Relaxed structures from a DFT study of interstitial C near the interface of SiO2 on 4H-SiC(11-20)

They can include metastable forms and reference structures, such as a clean host or a free molecule. Learned potentials proposed many of the starting structures, and made any amorphous part.

A periodic cell (C161H8O114Si212, net moment 2 μB), relaxed in HSE06:
495
Lattice="10.6618 10.0772 0 -10.6618 10.0772 0 0.455 0.5969 26.1351" pbc="T T T"
C -2.549 12.207 0.519
C 8.115 12.198 0.537
C 4.569 7.086 0.648
C -4.236 9.53 0.596
C 6.431 9.529 0.616
Si -7.854 10.237 0.627
Si 2.815 10.239 0.621
C -7.828 12.16 0.59
C 2.84 12.163 0.589
Si 4.584 5.197 0.726
C -6.106 7.084 0.661
C -0.599 7.23 0.675
Si -4.317 7.629 0.658
Si 6.362 7.63 0.665
C 1.091 9.525 0.735
Si -2.534 10.303 0.692
Si 8.132 10.294 0.725
Si 4.581 15.272 0.732
C -0.595 17.307 0.745
Si 1.033 2.642 0.774
C 0.943 4.538 0.783
C -4.319 4.601 0.833
Si -0.731 5.358 0.786
C -9.573 9.522 0.753
Si 1.038 12.726 0.772
Si -4.322 12.815 0.77
Si 6.342 12.809 0.781
C 0.95 14.62 0.788
C -4.313 14.684 0.826
Si -0.724 15.441 0.794
Si 1.187 7.678 0.861
Si 1.188 17.756 0.899
Si -1.631 2.735 2.144
Si -1.606 7.786 2.147
Si -1.63 12.825 2.127
Si 0.14 0.177 2.229
C 3.694 4.559 2.243
C -3.383 7.119 2.209
C 7.296 7.115 2.217
Si 3.74 7.72 2.234
C -6.979 9.623 2.196
C 3.689 9.625 2.191
C -1.64 9.676 2.199
C 9.031 9.662 2.235
Si -5.207 10.234 2.151
Si 5.464 10.233 2.163
Si 0.137 10.26 2.209
Si -6.957 12.752 2.186
Si 3.711 12.753 2.189
Si -1.595 17.854 2.236
C 0.131 2.062 2.266
C -1.624 4.625 2.276
Si -3.399 5.233 2.316
Si 1.922 5.171 2.287
C 2.005 7.042 2.339
Si -6.931 7.721 2.253
C -5.194 12.122 2.254
C 0.13 12.144 2.26
C 5.474 12.122 2.267
C 3.698 14.637 2.251
C -1.62 14.711 2.271
Si 1.925 15.248 2.296
Si -3.398 15.31 2.314
C 1.998 17.117 2.38
C -0.728 7.127 3.648
C 4.656 7.104 3.745
C -4.297 9.629 3.711
C 6.375 9.62 3.722
Si -2.541 10.325 3.712
Si 2.819 10.254 3.743
C -7.86 12.141 3.74
C 2.807 12.146 3.741
C -2.527 12.201 3.696
C 8.144 12.162 3.721
Si 1.021 2.688 3.798
C -4.294 4.586 3.826
C 1.025 4.576 3.82
Si -0.742 5.227 3.812
Si 4.587 5.206 3.782
C -6.034 7.108 3.777
Si -4.271 7.744 3.757
Si 1.063 7.727 3.786
Si 6.411 7.736 3.755
C -9.622 9.611 3.767
C 1.042 9.619 3.751
Si -7.851 10.248 3.75
Si 8.142 10.272 3.76
Si -4.308 12.773 3.776
Si 1.025 12.769 3.791
Si 6.367 12.77 3.788
C 1.029 14.647 3.822
C -4.306 14.658 3.815
Si -0.74 15.295 3.811
Si 4.595 15.286 3.788
C -0.732 17.195 3.787
Si 1.049 17.799 3.83
Si -1.645 7.857 5.083
C -1.659 9.713 5.234
C 0.137 2.05 5.325
Si -1.64 2.673 5.291
C -1.632 4.559 5.34
C 3.692 4.572 5.318
Si 1.918 5.211 5.341
C -3.366 7.126 5.308
C 2.034 7.107 5.272
C 7.266 7.105 5.309
Si -6.949 7.724 5.313
Si 3.773 7.734 5.27
C -6.962 9.613 5.292
C 3.718 9.627 5.283
C 9.024 9.62 5.302
Si -10.519 10.239 5.31
Si -5.188 10.245 5.28
Si 0.15 10.275 5.288
Si 5.487 10.253 5.28
C -5.188 12.137 5.311
C 5.48 12.146 5.317
C 0.14 12.156 5.317
Si -6.969 12.76 5.292
Si -1.639 12.773 5.284
Si 3.704 12.777 5.289
C -1.637 14.659 5.332
C 3.702 14.663 5.319
Si -3.413 15.286 5.338
Si 1.925 15.283 5.344
Si -1.626 17.808 5.319
Si -3.391 5.219 5.351
C 1.935 17.177 5.353
C -0.444 7.446 6.331
C -6.062 7.101 6.846
C 4.6 7.1 6.835
Si 6.371 7.723 6.844
Si 1.237 7.847 6.766
C -4.303 9.611 6.832
C 6.359 9.611 6.831
C 1.087 9.702 6.833
Si -7.855 10.235 6.838
Si -2.529 10.237 6.825
Si 8.133 10.235 6.842
Si 2.848 10.295 6.829
C -7.857 12.126 6.832
C -2.528 12.135 6.833
C 8.131 12.124 6.844
C 2.822 12.173 6.83
Si 1.028 2.66 6.866
C 1.021 4.547 6.872
C -4.298 4.58 6.876
Si 4.582 5.202 6.852
Si -4.283 7.724 6.86
C -9.634 9.607 6.852
Si -4.307 12.758 6.853
Si 1.029 12.765 6.861
Si 6.361 12.763 6.861
C -4.305 14.647 6.865
C 1.029 14.652 6.875
Si -0.746 15.282 6.863
Si 4.589 15.285 6.862
C -0.741 17.178 6.856
Si 1.036 17.798 6.873
Si -0.805 4.985 6.967
C -1.013 6.715 7.327
C 0.125 2.04 8.411
Si -1.674 2.603 8.436
C 3.68 4.573 8.386
Si -3.432 5.176 8.435
Si 1.896 5.209 8.393
C 1.905 7.116 8.367
C 7.254 7.093 8.381
Si -6.965 7.716 8.384
Si 3.702 7.724 8.369
C -6.975 9.604 8.38
C -1.644 9.578 8.374
C 3.694 9.616 8.372
C 9.014 9.604 8.387
Si -5.201 10.238 8.379
Si 0.14 10.234 8.38
Si 5.47 10.24 8.379
C -5.204 12.134 8.39
C 0.126 12.132 8.399
C 5.465 12.136 8.399
Si -6.983 12.758 8.374
Si -1.647 12.759 8.38
Si 3.692 12.77 8.381
C -1.64 14.647 8.391
C 3.695 14.655 8.399
Si -3.416 15.276 8.396
Si 1.918 15.279 8.409
C 1.921 17.174 8.404
Si -1.634 17.794 8.39
Si 0.133 20.306 8.395
C -1.697 4.438 8.495
C -3.5 7.081 8.456
Si -1.761 7.701 8.609
C 1.019 4.572 9.943
Si 4.575 5.193 9.922
C -6.109 7.087 9.931
C 4.583 7.086 9.895
Si 1.01 7.72 9.927
Si 6.359 7.711 9.912
C -9.65 9.607 9.937
C -4.326 9.61 9.928
C 1.007 9.611 9.927
C 6.337 9.595 9.92
Si -7.874 10.233 9.919
Si -2.545 10.237 9.922
Si 2.788 10.234 9.911
Si 8.112 10.21 9.936
C -7.879 12.127 9.901
C -2.545 12.13 9.918
C 2.784 12.128 9.9
Si -4.323 12.754 9.935
Si 1.009 12.755 9.947
C -4.309 14.643 9.931
C 1.026 14.644 9.944
Si -0.748 15.274 9.923
Si 4.571 15.271 9.948
C -0.741 17.168 9.923
Si 1.029 17.794 9.938
Si 1.006 2.678 9.951
C -4.323 4.554 9.966
Si -0.767 5.173 9.96
C -0.759 7.079 10.042
Si -4.353 7.719 9.967
C 8.096 12.084 9.966
Si 6.335 12.743 9.958
C 7.274 7.09 11.44
Si -6.984 7.704 11.45
Si 3.694 7.702 11.424
Si -7.003 12.749 11.433
Si 3.656 12.744 11.44
C 0.101 2.068 11.514
Si -1.675 2.667 11.484
C -1.646 4.555 11.493
C 3.685 4.553 11.458
Si -3.421 5.192 11.491
Si 1.918 5.201 11.478
C -3.402 7.093 11.476
C 1.918 7.094 11.454
Si -1.63 7.724 11.54
C -6.995 9.595 11.462
C -1.667 9.612 11.466
C 3.668 9.591 11.45
C 9.003 9.598 11.464
Si -5.231 10.246 11.462
Si 0.111 10.246 11.472
Si 5.432 10.236 11.455
C -5.226 12.137 11.479
C 0.103 12.146 11.507
C 5.429 12.126 11.492
Si -1.667 12.756 11.46
C -1.636 14.644 11.453
C 3.681 14.626 11.474
Si -3.413 15.272 11.463
Si 1.917 15.274 11.485
C 1.911 17.168 11.473
Si -1.616 17.793 11.462
Si 0.113 20.322 11.476
C -6.031 7.024 12.914
C 4.643 7.025 12.892
Si 6.376 7.727 12.948
C -7.939 12.104 12.911
C 2.719 12.097 12.912
Si 4.588 5.149 13
Si -0.727 5.217 12.997
Si -4.298 7.729 12.978
Si 1.063 7.732 13.015
C -4.372 9.622 12.995
C 0.987 9.608 13.005
C 6.294 9.615 12.985
Si -7.91 10.225 12.992
Si -2.593 10.22 12.995
Si 2.754 10.219 12.984
Si 8.073 10.21 12.991
C -2.589 12.116 12.992
C 8.07 12.106 13.014
Si 6.315 12.749 13.047
Si -4.343 12.756 13.036
C -4.294 14.638 13.015
C 6.362 14.633 13.039
Si 4.581 15.223 13.017
Si -0.723 15.295 12.969
C -0.719 17.175 13.005
Si 1.057 17.81 13.018
C 0.987 19.687 13.012
Si 1.005 2.714 13.063
C 1.069 4.612 13.053
C -0.718 7.101 13.06
Si 1.004 12.788 13.061
C 1.067 14.685 13.053
Si -6.822 7.676 14.407
Si 3.854 7.673 14.39
Si -7.104 12.666 14.431
Si 3.552 12.658 14.435
Si -1.697 12.8 14.438
Si -1.697 2.719 14.457
C -1.642 4.599 14.502
Si -3.393 5.291 14.515
C -3.418 7.153 14.523
C 2.073 7.198 14.527
C 7.251 7.151 14.496
C -6.964 9.518 14.489
C 3.705 9.513 14.478
C 8.976 9.544 14.468
C -1.691 9.552 14.478
Si 0.022 10.207 14.506
Si 10.683 10.21 14.51
C -1.639 14.678 14.474
Si -3.388 15.37 14.491
C 2.058 17.276 14.538
Si -1.653 17.767 14.524
C 0.051 2.031 14.594
C 3.714 4.491 14.584
Si 1.982 5.32 14.596
Si -1.657 7.694 14.569
Si -5.234 10.217 14.581
Si 5.432 10.211 14.572
C -5.317 12.113 14.564
C 0.047 12.106 14.589
C 5.339 12.107 14.568
C 3.706 14.561 14.594
Si 1.977 15.394 14.6
H -2.178 9.946 15.378
H 8.484 9.92 15.372
H 2.858 12.146 15.632
H -7.797 12.155 15.629
O -5.926 7.264 15.744
O 4.752 7.261 15.727
O 0.948 5.063 15.823
O -7.623 9.476 15.794
O -4.483 9.463 15.835
O 3.048 9.474 15.785
O 6.189 9.46 15.824
O 0.945 15.129 15.825
O -0.977 16.991 15.848
O -4.252 4.999 15.873
Si -0.658 5.308 15.931
O -0.992 6.912 15.895
O 0.552 9.45 15.852
O -5.2 12.764 15.858
O 5.46 12.757 15.863
O -4.242 15.079 15.851
Si -0.66 15.385 15.907
O 0.544 19.537 15.862
O 0.338 2.431 15.977
Si -4.393 7.818 15.982
Si 6.287 7.816 15.965
Si 1.78 8.401 15.951
O -2.217 12.41 15.961
O 8.459 12.4 15.983
O 0.322 12.507 15.974
Si 4.97 14.342 15.991
Si -5.684 14.352 15.981
Si 1.767 18.482 15.962
Si -0.964 2.796 16.946
Si -0.985 12.883 16.932
O -1.051 4.411 17.233
O -1.074 14.499 17.209
O 1.663 7.611 17.343
O 4.351 4.599 17.419
O -3.756 7.493 17.44
O 6.935 7.496 17.422
O 4.334 14.662 17.426
O 1.647 17.696 17.356
O -0.945 2.06 18.346
O -0.974 12.154 18.336
Si 1.714 7.807 18.941
Si -3.52 8.135 18.919
Si 7.156 8.13 18.909
O -2.08 8.887 18.957
O 8.594 8.885 18.976
Si -6.121 14.362 18.983
Si 4.535 14.365 18.991
Si 1.709 17.888 18.954
O 5.843 9.053 19.135
O -7.378 8.056 19.229
O 3.286 8.06 19.223
O -4.826 9.065 19.157
O 0.603 8.925 19.323
O -6.66 12.895 19.291
O 4.003 12.9 19.315
O 0.608 19.013 19.348
O -4.56 14.419 19.365
O 6.097 14.43 19.367
O -6.963 10.446 19.634
O 3.719 10.449 19.623
O 1.385 6.494 19.837
O 1.377 16.574 19.846
Si -1.343 2.129 19.906
O 3.719 5.328 19.872
Si -6.274 9.036 19.866
Si 4.399 9.034 19.852
Si -1.349 12.203 19.902
O 3.713 15.413 19.874
Si -0.849 9.22 19.977
Si -0.844 19.302 20.004
O -3.474 7.099 20.147
O 7.195 7.091 20.137
O -2.896 12.559 20.131
O 7.771 12.573 20.109
O 1.715 2.017 20.264
Si -7.36 11.838 20.256
Si 3.309 11.828 20.267
O 1.72 12.076 20.273
O -0.993 10.746 20.447
O 9.659 10.752 20.469
Si -3.788 13.793 20.642
Si 6.873 13.794 20.637
O -0.494 3.214 20.74
O -0.491 13.282 20.735
Si 2.455 5.724 20.787
Si 2.448 15.798 20.791
Si 0.99 3.002 21.317
O -2.931 4.886 21.328
Si 0.991 13.068 21.317
O -2.921 14.961 21.321
O 1.736 4.428 21.405
O -0.953 8.412 21.36
O -6.085 8.66 21.423
O 4.595 8.66 21.408
O 1.733 14.496 21.401
O -0.935 18.502 21.394
Si -3.492 6.369 21.588
Si -3.483 16.445 21.581
O 5.825 13.315 21.744
O -6.932 11.882 21.809
O 3.737 11.858 21.82
O -4.841 13.334 21.753
O 3.025 6.625 22.009
O 3.014 16.695 22.019
O -5.009 6.378 22.163
O 5.661 6.375 22.152
Si -6.262 7.377 22.388
Si 4.414 7.38 22.377
O -2.556 7.027 22.727
Si -5.649 12.304 22.672
Si 5.02 12.295 22.677
O -2.55 17.099 22.724
O 1.021 2.327 22.797
Si -1.673 8.375 22.795
O 1.021 12.4 22.798
Si -1.666 18.444 22.825
O -4.748 11.024 22.993
O 5.923 11.02 23.012
O -2.664 9.601 23.121
O 8.004 9.591 23.151
O -6.263 7.893 23.914
O 4.421 7.902 23.9
O -0.51 8.317 23.923
Si -3.455 10.757 23.923
Si 7.213 10.752 23.945
O -2.572 12.119 23.941
O 8.102 12.108 23.957
O -6.116 12.996 24.042
O 4.553 13.003 24.039
O -0.521 18.366 23.973
O -0.609 3.782 24.07
O -0.608 13.861 24.063
Si 0.87 3.146 24.177
Si 0.871 13.227 24.175
O 2.235 4.03 24.36
O 2.238 14.108 24.358
O -3.063 4.558 24.458
O -3.054 14.651 24.451
Si -2.001 3.311 24.772
Si -2.005 13.395 24.758
Si 3.651 3.673 25.133
Si 3.654 13.753 25.132
Si -6.697 8.353 25.386
Si 3.98 8.359 25.372
Si -0.339 8.999 25.368
O -4.169 10.479 25.38
O 6.499 10.482 25.402
Si -0.347 19.061 25.414
O 4.331 5.096 25.547
Si -2.889 5.79 25.525
O -3.209 7.409 25.474
O 7.471 7.419 25.477
O -6.781 9.99 25.493
O 0.982 9.977 25.524
O 3.891 9.995 25.486
O -1.502 10.123 25.508
O 9.161 10.114 25.542
O 4.33 15.178 25.549
Si -2.875 15.877 25.523
O 0.977 20.038 25.547
O 0.775 2.459 25.644
O 0.775 12.545 25.644
O -1.283 5.635 25.7
O 2.49 7.756 25.683
H -4.64 12.978 25.74
O -1.268 15.729 25.697
O 2.479 17.827 25.715
H 6.024 12.969 25.752
H 1.925 5.532 26.047
H 1.931 15.616 26.053

A periodic cell (C161H8O114Si212, charge -1, net moment 1 μB), relaxed in HSE06:
495
Lattice="10.6618 10.0772 0 -10.6618 10.0772 0 0.455 0.5969 26.1351" pbc="T T T"
C -2.545 12.179 0.534
C 8.124 12.183 0.531
C 4.574 7.059 0.648
C -4.233 9.509 0.611
C 6.445 9.507 0.603
Si -7.843 10.213 0.632
Si 2.822 10.215 0.594
C -7.822 12.136 0.593
C 2.847 12.143 0.575
Si 4.591 5.171 0.728
C -6.096 7.065 0.666
C -0.595 7.213 0.736
Si -4.305 7.611 0.673
Si 6.367 7.606 0.664
C 1.089 9.502 0.677
Si -2.533 10.274 0.723
Si 8.145 10.276 0.717
Si 4.586 15.255 0.733
C -0.593 17.284 0.745
Si 1.038 2.617 0.773
C 0.946 4.512 0.778
C -4.31 4.586 0.83
Si -0.724 5.342 0.796
C -9.561 9.496 0.753
Si 1.043 12.707 0.762
Si -4.316 12.789 0.783
Si 6.35 12.794 0.774
C 0.956 14.601 0.786
C -4.308 14.658 0.832
Si -0.72 15.414 0.804
Si 1.195 7.658 0.87
Si 1.193 17.731 0.903
Si -1.622 2.719 2.141
Si 0.144 10.237 2.142
Si 5.478 10.211 2.144
Si -1.623 12.79 2.147
C 3.7 4.53 2.241
C -3.376 7.1 2.227
C 7.294 7.091 2.219
Si 3.742 7.695 2.233
Si -1.597 7.764 2.236
C -6.972 9.603 2.202
C -1.634 9.649 2.228
C 3.706 9.6 2.154
C 9.044 9.644 2.224
Si -10.511 10.229 2.226
Si -5.197 10.212 2.17
C 0.137 12.12 2.236
Si -6.95 12.726 2.192
Si 3.715 12.731 2.181
C 3.7 14.617 2.245
Si -1.594 17.833 2.24
C 0.136 2.036 2.26
C -1.62 4.611 2.274
Si 1.928 5.141 2.281
Si -3.397 5.217 2.319
C 2.006 7.008 2.343
Si -6.928 7.7 2.26
C -5.187 12.099 2.265
C 5.482 12.101 2.252
C -1.617 14.682 2.28
Si 1.927 15.227 2.305
Si -3.392 15.285 2.321
C 2 17.097 2.384
C 1.06 9.579 3.62
C -4.289 9.605 3.732
C 6.406 9.604 3.693
Si 2.832 10.228 3.702
Si 8.159 10.262 3.748
C -7.856 12.119 3.743
C 2.812 12.124 3.723
C -2.52 12.152 3.726
C 8.155 12.157 3.714
Si 1.024 2.66 3.792
C 1.026 4.536 3.806
C -4.3 4.566 3.816
Si -0.737 5.204 3.811
Si 4.596 5.18 3.779
C -6.036 7.091 3.781
C -0.729 7.105 3.783
C 4.64 7.076 3.752
Si -4.269 7.722 3.774
Si 1.061 7.699 3.788
Si 6.403 7.719 3.756
C -9.619 9.593 3.77
Si -7.847 10.228 3.756
Si -2.516 10.262 3.769
Si -4.296 12.744 3.79
Si 1.026 12.749 3.782
Si 6.373 12.753 3.776
C -4.297 14.634 3.82
C 1.03 14.627 3.823
Si -0.736 15.272 3.822
Si 4.586 15.269 3.789
C -0.734 17.178 3.789
Si 1.05 17.775 3.84
Si 0.17 10.222 5.144
C 3.793 9.588 5.202
Si 5.52 10.239 5.24
C 0.136 2.049 5.324
Si -1.636 2.688 5.291
C 3.705 4.55 5.313
C -1.635 4.576 5.333
Si -3.413 5.203 5.341
Si 1.934 5.169 5.316
C 1.959 7.037 5.292
C -3.396 7.099 5.317
C 7.261 7.097 5.31
Si -6.961 7.706 5.317
Si -1.623 7.731 5.321
Si 3.726 7.707 5.276
C -6.963 9.6 5.299
C -1.619 9.615 5.311
C 9.024 9.617 5.298
Si -10.519 10.234 5.311
Si -5.184 10.232 5.295
C -5.186 12.124 5.323
C 0.126 12.104 5.255
C 5.492 12.131 5.295
Si -6.963 12.743 5.295
Si -1.621 12.755 5.299
Si 3.706 12.76 5.277
C -1.634 14.644 5.341
C 3.697 14.647 5.315
Si -3.406 15.274 5.345
Si -1.627 17.797 5.324
Si 1.899 15.227 5.384
C 1.927 17.149 5.362
C 1.248 9.447 6.443
Si 2.912 10.232 6.726
C 4.583 7.099 6.833
Si 1.065 7.662 6.803
Si 6.356 7.733 6.836
C -4.294 9.617 6.843
C 6.356 9.62 6.82
Si -7.863 10.237 6.839
Si 8.132 10.248 6.836
C -7.865 12.133 6.834
C 2.869 12.119 6.796
C 8.13 12.143 6.834
Si 6.349 12.759 6.849
Si 1.02 2.684 6.861
C -4.307 4.572 6.868
C 1.028 4.575 6.864
Si -0.75 5.212 6.865
Si 4.578 5.203 6.851
C -6.071 7.096 6.85
C -0.742 7.114 6.864
Si -4.297 7.728 6.85
C -9.639 9.608 6.853
Si -2.504 10.264 6.87
C -2.521 12.156 6.865
Si -4.305 12.761 6.864
C 1.013 14.563 6.898
C -4.312 14.653 6.871
Si -0.728 15.252 6.878
Si 4.576 15.274 6.858
C -0.746 17.17 6.86
Si 1.029 17.788 6.876
Si 0.973 12.405 6.955
C 0.797 10.484 7.29
C 0.123 2.068 8.402
Si -1.652 2.693 8.381
C -1.644 4.582 8.394
C 3.681 4.58 8.389
Si -3.422 5.211 8.398
Si 1.908 5.216 8.404
C -3.415 7.105 8.39
C 1.905 7.119 8.399
C 7.233 7.125 8.38
Si -6.976 7.718 8.379
Si -1.642 7.742 8.407
Si 3.683 7.734 8.364
C -6.983 9.611 8.381
C 3.661 9.615 8.355
C 9.011 9.621 8.378
Si -5.209 10.247 8.383
Si 10.787 10.248 8.387
Si 5.446 10.25 8.365
C -5.212 12.145 8.402
C 5.456 12.142 8.393
Si -6.988 12.766 8.375
Si 3.668 12.757 8.357
C 3.683 14.647 8.392
C -1.683 14.709 8.41
Si -3.44 15.315 8.401
Si 1.892 15.253 8.396
C 1.914 17.17 8.407
Si -1.643 17.805 8.384
C -1.74 9.621 8.471
Si -1.722 12.842 8.455
C -0.017 12.302 8.648
Si -0.087 10.424 8.766
Si 1.003 2.697 9.947
C -4.312 4.582 9.937
C 1.018 4.586 9.944
Si -0.756 5.218 9.925
Si 4.565 5.219 9.928
C -6.084 7.099 9.908
C -0.754 7.112 9.937
C 4.573 7.11 9.897
Si -4.314 7.731 9.921
Si 1.008 7.749 9.944
Si 6.348 7.742 9.91
C -9.658 9.627 9.932
C 6.33 9.629 9.911
Si -7.882 10.248 9.917
Si 2.744 10.267 9.899
Si 8.11 10.254 9.909
C -7.886 12.143 9.905
C 8.111 12.15 9.921
C 2.751 12.157 9.901
Si 6.333 12.77 9.931
C -4.327 14.671 9.941
Si -0.759 15.306 9.934
Si 4.568 15.281 9.925
C -0.751 17.198 9.928
Si 1.026 17.808 9.933
C -4.371 9.619 9.951
Si -2.621 10.262 9.978
C -2.61 12.159 9.977
Si -4.36 12.781 9.961
Si 0.982 12.843 10.047
C 1.027 14.709 9.988
C 0.976 9.629 10.067
C 7.265 7.119 11.44
Si -6.971 7.726 11.433
Si 3.685 7.731 11.422
C 3.653 9.621 11.443
C 8.991 9.636 11.449
Si 5.419 10.265 11.443
Si -7.02 12.77 11.441
Si 3.647 12.768 11.429
C 0.096 2.091 11.508
Si -1.673 2.701 11.457
C -1.641 4.59 11.457
C 3.676 4.575 11.464
Si -3.419 5.218 11.465
Si 1.913 5.224 11.479
C -3.396 7.116 11.45
C 1.913 7.116 11.468
Si -1.628 7.753 11.472
C -7.011 9.615 11.467
C -1.685 9.643 11.498
Si -5.257 10.265 11.475
Si 10.767 10.268 11.468
C -5.253 12.157 11.502
C 5.427 12.156 11.476
Si -1.686 12.783 11.494
C -1.646 14.672 11.468
C 3.683 14.652 11.469
Si -3.423 15.299 11.467
Si 1.924 15.32 11.499
C 1.92 17.207 11.476
Si -1.626 17.827 11.456
Si 0.099 10.278 11.579
C 0.086 12.178 11.598
C -6.026 7.05 12.905
C 4.634 7.051 12.895
Si 6.367 7.755 12.945
C -7.954 12.126 12.918
C 2.717 12.126 12.919
C -4.298 4.583 13.021
Si -0.728 5.245 12.97
Si 4.58 5.174 13.002
C -0.722 7.128 13.013
Si -4.295 7.755 12.957
Si 1.061 7.757 13.025
C -4.382 9.646 13.004
C 6.286 9.645 12.978
Si -7.923 10.246 12.993
Si -2.603 10.245 13.024
Si 2.751 10.246 12.991
Si 8.065 10.241 12.976
C -2.604 12.141 13.03
C 8.067 12.138 12.989
Si 6.312 12.777 13.028
C -4.303 14.663 13.023
Si 4.584 15.249 13.005
Si -0.725 15.325 12.976
C -0.722 17.207 13.003
Si 1.057 17.84 13.014
C 0.975 19.714 13.011
Si 0.993 2.737 13.06
C 1.063 4.635 13.052
C 0.987 9.631 13.085
Si -4.357 12.779 13.05
Si 1.001 12.822 13.113
C 1.07 14.722 13.071
Si -1.706 2.745 14.437
Si -6.821 7.701 14.397
Si 3.846 7.698 14.392
Si -7.118 12.689 14.436
Si 3.558 12.688 14.432
C -1.644 4.625 14.477
Si -3.393 5.318 14.495
C -3.416 7.178 14.504
C 2.065 7.219 14.54
C 7.245 7.178 14.495
Si -1.656 7.717 14.535
C -6.972 9.543 14.491
C 3.704 9.539 14.482
C -1.691 9.575 14.503
C 8.965 9.575 14.46
Si 10.672 10.234 14.505
Si -1.7 12.828 14.466
C -1.641 14.709 14.487
Si -3.394 15.396 14.495
C 2.059 17.305 14.537
Si -1.658 17.797 14.519
C 0.038 2.054 14.588
C 3.706 4.514 14.589
Si 1.976 5.341 14.597
Si -5.244 10.239 14.584
Si 0.022 10.234 14.57
Si 5.431 10.238 14.567
C -5.333 12.136 14.574
C 0.051 12.138 14.642
C 5.344 12.135 14.559
C 3.71 14.592 14.591
Si 1.976 15.426 14.607
H -2.189 9.934 15.41
H 8.468 9.951 15.361
H -7.812 12.185 15.637
H 2.872 12.181 15.636
O -5.922 7.288 15.735
O 4.746 7.29 15.732
O 0.943 5.074 15.823
O -7.628 9.503 15.798
O -4.488 9.486 15.838
O 3.029 9.507 15.78
O 6.188 9.488 15.823
O 0.945 15.163 15.837
O -0.98 17.026 15.848
O -4.247 5.031 15.858
Si -0.663 5.327 15.908
O -0.982 6.933 15.857
O 0.535 9.47 15.922
O -5.209 12.786 15.869
O 5.472 12.787 15.853
O -4.251 15.105 15.856
Si -0.661 15.419 15.916
O 0.537 19.56 15.857
O 0.32 2.453 15.973
Si -4.388 7.841 15.969
Si 6.281 7.844 15.961
Si 1.771 8.424 15.964
O 8.442 12.432 15.964
O -2.225 12.453 15.991
O 0.318 12.538 16.028
Si -5.69 14.373 15.985
Si 4.977 14.371 15.981
Si 1.764 18.509 15.956
Si -0.985 2.825 16.931
Si -0.996 12.926 16.964
O -1.072 4.44 17.213
O -1.076 14.544 17.229
O 1.651 17.717 17.349
O 4.351 4.609 17.43
O -3.745 7.516 17.427
O 6.927 7.521 17.42
O 1.679 7.618 17.352
O 4.347 14.68 17.423
O -0.967 2.09 18.334
O -0.998 12.188 18.362
Si 1.722 7.795 18.95
Si -3.518 8.14 18.915
Si 7.154 8.139 18.91
Si 1.717 17.884 18.947
O -2.074 8.886 18.979
O 8.595 8.891 18.98
Si -6.115 14.344 18.985
Si 4.54 14.351 18.981
O -7.367 8.032 19.232
O 3.297 8.032 19.244
O -4.825 9.069 19.157
O 5.842 9.062 19.156
O 0.612 8.91 19.346
O -6.637 12.866 19.28
O 4.028 12.871 19.281
O 0.617 19.007 19.35
O -4.555 14.403 19.372
O 6.1 14.423 19.365
O -6.989 10.424 19.631
O 3.684 10.427 19.626
O 1.387 6.474 19.832
O 1.379 16.563 19.828
Si -1.342 2.134 19.898
O 3.715 5.291 19.888
Si -6.274 9.027 19.866
Si 4.394 9.028 19.866
Si -1.355 12.201 19.929
O 3.704 15.375 19.88
Si -0.84 9.212 19.998
Si -0.836 19.303 20
O -3.483 7.091 20.133
O 7.2 7.085 20.125
O 7.77 12.561 20.119
Si 3.311 11.828 20.25
O -2.904 12.536 20.173
O 1.724 2.03 20.259
Si -7.355 11.826 20.252
O 1.727 12.11 20.254
O 9.679 10.757 20.45
O -0.975 10.744 20.454
Si 6.875 13.789 20.636
O -0.492 3.214 20.737
Si -3.792 13.783 20.658
Si 2.453 5.71 20.793
O -0.498 13.281 20.758
Si 2.443 15.794 20.787
Si 0.989 2.998 21.32
O -2.927 4.883 21.316
Si 0.993 13.075 21.319
O -2.919 14.956 21.32
O 1.724 4.428 21.426
O -0.943 8.413 21.387
O -6.079 8.658 21.424
O 4.593 8.662 21.424
O 1.716 14.51 21.416
O -0.925 18.507 21.393
Si -3.5 6.363 21.575
Si -3.48 16.442 21.57
O 5.829 13.318 21.747
O -6.919 11.86 21.802
O 3.746 11.86 21.8
O -4.848 13.336 21.771
O 3.025 6.621 22.005
O 3.011 16.702 22.005
O -5.018 6.365 22.145
O 5.663 6.369 22.134
Si -6.262 7.372 22.386
Si 4.415 7.37 22.377
O -2.572 7.018 22.718
Si -5.645 12.286 22.678
Si 5.023 12.289 22.671
O -2.547 17.097 22.711
O 1.021 2.309 22.792
Si -1.678 8.354 22.817
O 1.036 12.389 22.79
Si -1.659 18.438 22.822
O -4.735 11.012 22.997
O 5.931 11.015 23
O -2.658 9.586 23.143
O 8.011 9.587 23.14
O -6.259 7.876 23.914
O 4.427 7.865 23.905
Si -3.451 10.744 23.941
Si 7.22 10.746 23.937
O 8.109 12.103 23.947
O -0.539 8.255 23.963
O -2.56 12.098 23.952
O -6.118 12.963 24.049
O 4.551 12.99 24.031
O -0.518 18.349 23.971
O -0.598 3.769 24.071
O -0.602 13.839 24.063
Si 0.878 3.127 24.178
Si 0.881 13.212 24.17
O 2.245 4.007 24.358
O 2.243 14.1 24.351
O -3.047 4.552 24.455
O -3.045 14.625 24.458
Si -1.992 3.3 24.772
Si -1.993 13.371 24.775
Si 3.656 3.649 25.142
Si 3.658 13.74 25.13
Si -6.688 8.333 25.392
Si 3.982 8.328 25.375
Si -0.344 8.961 25.396
O -4.163 10.463 25.394
O 6.511 10.464 25.389
Si -0.339 19.04 25.416
O 4.34 5.072 25.545
Si -2.877 5.78 25.529
O -3.199 7.398 25.481
O 7.476 7.391 25.475
O 1 9.915 25.465
O -6.771 9.969 25.494
O 3.896 9.965 25.459
O -1.486 10.102 25.541
O 9.176 10.103 25.53
O 4.34 15.163 25.543
Si -2.87 15.85 25.532
O 0.988 20.012 25.546
O 0.784 2.433 25.639
O 0.791 12.517 25.628
O -1.27 5.633 25.699
O 2.495 7.718 25.692
H 6.039 12.961 25.737
O -1.263 15.7 25.704
O 2.489 17.805 25.718
H -4.635 12.955 25.751
H 1.924 5.508 26.042
H 1.935 15.607 26.056
